Simulation summary

Formula, System, Functional, Remark, Result
"fragmentation of cyclo[CH(SiH3)CHCHCHCH] into Cp and SiH3 (all species adsorbed) on the (210) plane of TiSi (Si termination, axes ordered b < c < a)", -, harmonic transition-state theory on RPBE//rev-vdW-DF2, -, "log10 of the forward rate constant in s⁻¹ (200 °C) 9.7; log10 of the forward rate constant in s⁻¹ (300 °C) 10.4; log10 of the forward rate constant in s⁻¹ (400 °C) 10.9; log10 of the backward rate constant in s⁻¹ (300 °C, per site at unit coverages) 5.2; log10 of the reaction probability per collision from the gas (300 °C) -5.5"
reaction H2* → 2 H* on Ir(111) precovered with 2.5 (MeCp) per nm², 1.61 nm² cell, harmonic transition-state theory on optB88-vdW//rev-vdW-DF2, the same calculation in rev-vdW-DF2 missed its lab check on clean surfaces' barriers; the saddle is mainly another motion than the bond's breaking, "log10 of the forward rate constant in s⁻¹ (200 °C) 6.4; log10 of the forward rate constant in s⁻¹ (300 °C) 7.2; log10 of the forward rate constant in s⁻¹ (400 °C) 7.7; log10 of the backward rate constant in s⁻¹ (300 °C, per site at unit coverages) 4.3; log10 of the reaction probability per collision from the gas (300 °C, if the layer doesn't block it) -4.4"
the reaction NHNH* → NHN* + H* on Rh(211), -, harmonic transition-state theory on r2SCAN+rVV10//rev-vdW-DF2, the same calculation in rev-vdW-DF2 missed its lab check on barriers; the slab's lower magnetic state isn't used, "log10 of the forward rate constant in s⁻¹ (200 °C) 3.9; log10 of the forward rate constant in s⁻¹ (300 °C) 5.6; log10 of the forward rate constant in s⁻¹ (400 °C) 6.9; log10 of the backward rate constant in s⁻¹ (300 °C, per site at unit coverages) 1.2; log10 of the reaction probability per collision from the gas (300 °C) 0.0"
MoO2Br2* + SiH3* → MoO2Br* + SiH3Br* on Mo3Si(110) (Si termination), -, harmonic transition-state theory on optB88-vdW//rev-vdW-DF2, "the same calculation in rev-vdW-DF2 missed its lab check on barriers; close to its periodic image, so may depend on the cell's size; a lower path, on which other bonds change too, may exist", "log10 of the forward rate constant in s⁻¹ (200 °C, per site at unit coverages) 3.5; log10 of the forward rate constant in s⁻¹ (300 °C, per site at unit coverages) 5.1; log10 of the forward rate constant in s⁻¹ (400 °C, per site at unit coverages) 6.2; log10 of the backward rate constant in s⁻¹ (300 °C, per site at unit coverages) 5.7"
the reaction Ta(HN(CH3)2)(NH2)* → Ta(NH2)* + HN(CH3)2* on N-terminated ε-TaN(10-11), -, harmonic transition-state theory on RPBE//rev-vdW-DF2, "the barrier may be too low, as DFT didn't follow the whole path", "log10 of the forward rate constant in s⁻¹ (200 °C) 0.4; log10 of the forward rate constant in s⁻¹ (300 °C) 2.5; log10 of the forward rate constant in s⁻¹ (400 °C) 4.1; log10 of the backward rate constant in s⁻¹ (300 °C, per site at unit coverages) 2.7"
the reaction Mo(cyclo[CCHCHCHCH])(Cp)* → Mo(Cp)* + cyclo[CCHCHCHCH]* on Mo(110), -, harmonic transition-state theory on rev-vdW-DF2, this method missed its lab check on barriers, "log10 of the forward rate constant in s⁻¹ (200 °C) 2.0; log10 of the forward rate constant in s⁻¹ (300 °C) 3.8; log10 of the forward rate constant in s⁻¹ (400 °C) 5.1; log10 of the backward rate constant in s⁻¹ (300 °C, per site at unit coverages) 5.7"
ring scission of cyclo[CCCHCHCH]* giving the open chain CCHCHCHC* on Al-terminated Al3Ti(110), -, harmonic transition-state theory on optB88-vdW//rev-vdW-DF2, the same calculation in rev-vdW-DF2 missed its lab check on barriers, log10 of the forward rate constant in s⁻¹ (200 °C) 8.2; log10 of the forward rate constant in s⁻¹ (300 °C) 9.1; log10 of the forward rate constant in s⁻¹ (400 °C) 9.7; log10 of the backward rate constant in s⁻¹ (300 °C) 11.8
decomposition of adsorbed PF to F and P adatoms on the Si-terminated (10-11) face of hexagonal-phase MoSi2, -, harmonic transition-state theory on RPBE//rev-vdW-DF2, -, "log10 of the forward rate constant in s⁻¹ (200 °C) 7.5; log10 of the forward rate constant in s⁻¹ (300 °C) 8.4; log10 of the forward rate constant in s⁻¹ (400 °C) 9.1; log10 of the backward rate constant in s⁻¹ (300 °C, per site at unit coverages) -3.5"